Mg3TiIr2 (Fd-3m); r2SCAN; modulus of the titanium nuclear quadrupole coupling e²Qq/h 19.7 MHz; highest nuclear quadrupole resonance frequency of titanium 4.22 MHz
RbTlBeF4 (P21/m); r2SCAN; n(F 2p) per atom summed over filled states 5.7; DOS-weighted average of E − E_VBM over occupied F 2p states -2.33 eV
Cu3PtO6 (R3); HSE06; theoretical band gap 0.52 eV
Hf2Pt9Ga (P4/mmm); r2SCAN; ρλ figure of merit along the worst transport axis 32.5 ×10⁻¹⁶ Ω m²
Zr4SnC2S (P-6m2); r2SCAN; elastic stiffness constant C11 269 GPa; elastic stiffness constant C12 80.1 GPa; elastic stiffness constant C13 94.8 GPa; elastic stiffness constant C33 279 GPa; elastic stiffness constant C44 111 GPa
Ni3Co3Se8 (R-3m); r2SCAN; absorptive part of the interband relative permittivity at 0.5 eV 62; absorptive part of the interband relative permittivity at 0.75 eV 35; absorptive part of the interband relative permittivity at 1 eV 24; absorptive part of the interband relative permittivity at 1.25 eV 20; absorptive part of the interband relative permittivity at 1.5 eV 22; absorptive part of the interband relative permittivity at 2 eV 19
Sr10Cu5W2Mo3O30 (P-1); r2SCAN; magnetization M 0.00 μB/atom
CuMg3O4 (Cmmm); r2SCAN; separation of the two highest valence bands in the VBM spin channel 0.53 eV
V2O3(OH)2 (C2/m); r2SCAN+U+rVV10; magnetization M 0.22 μB/atom
CsCl-type BaSe; r2SCAN+rVV10; average Ba Bader charge 1.41 e; average Se Bader charge -1.41 e
Zr6FeRu5 (Immm); r2SCAN; ρλ figure of merit along the worst transport axis 27.0 ×10⁻¹⁶ Ω m²
La2PtGe (P21/m); r2SCAN; shortest Pt–Ge distance 2.91 angstrom; shortest La–Pt distance 3.05 angstrom